NaIrS2 in #164
functional: r2SCAN+D3(BJ)-ATM
conduction-band effective mass: 0.41 m_e

K2ThGeSeS3 in #6
functional: PBEsol
conduction-band effective mass: 0.82 m_e

Sr4PBiO in #107
functional: MGGAC
conduction-band effective mass: 0.30 m_e

Al2SnI6 in R3
functional: r2SCAN+D3(BJ)
conduction-band effective mass: 2.38 m_e

B2NP in #31
functional: PBEsol
conduction-band effective mass: 0.64 m_e

K2HgSiSe4 in #121
functional: r2SCAN
remark: doubtful
conduction-band effective mass: 0.63 m_e

SiGeS4 in #4
functional: r2SCAN+D3(BJ)
conduction-band effective mass: 0.97 m_e

CaPb3F8 in #221
functional: optPBE-vdW
conduction-band effective mass: 2.15 m_e